First-principles data

| crystal | space group | system | functional | result |
|---|---|---|---|---|
| Mn5Si3-type Zr5Si3 | P63/mcm | Ca substituting for Zr (8-fold site), 10% Ca | LDA | mean density of states in a window of roughly ±0.4 eV centred on EF 0.632 states/eV per atom |
| InHgBa2 | No. 71 | - | MACE-MPA-0 (machine-learned potential) | VRH shear modulus G 16.50 GPa; VRH Young's modulus 40.79 GPa; C11 42.45 GPa; C12 17.36 GPa; C44 19.83 GPa; Hill-averaged Poisson ratio 0.236 |